Computed values

[r²SCAN+rVV10] K2MgBr3F (space group Immm, #71): ΔE(VB1–VB2) = 0.05 eV
[r²SCAN] Fr2NaGa3F12 (space group R-3m): ΔE(VB1–VB2) = 0.00 eV
[r²SCAN+rVV10] Cs3AuI2 (space group Immm, #71): ΔE(VB1–VB2) = 0.60 eV
[r²SCAN] Ag2W2O7 (space group C2/m, #12): ΔE(VB1–VB2) = 0.13 eV
[r²SCAN] BiTiBO5 (space group C2/c, #15): ΔE(VB1–VB2) = 0.82 eV
[r²SCAN] K6Na14MgTl18 (space group Pm-3, #200): ΔE(VB1–VB2) = 0.00 eV
[r²SCAN] CsScO2 (space group I-42d, #122): ΔE(VB1–VB2) = 0.00 eV
[r²SCAN] Nd2Zr2O5S2 (space group I4/mmm, #139): ΔE(VB1–VB2) = 0.00 eV
[r²SCAN+rVV10] CaAg2SnS4 (space group I-42m, #121): ΔE(VB1–VB2) = 0.00 eV
[r²SCAN+rVV10] RbKHgBr4 (space group P21/m, #11): ΔE(VB1–VB2) = 0.00 eV
[r²SCAN+rVV10] C6H12PN3 (space group R3m, #160): ΔE(VB1–VB2) = 0.00 eV
[r²SCAN] RbKCO3 (space group C2/c, #15): ΔE(VB1–VB2) = 0.00 eV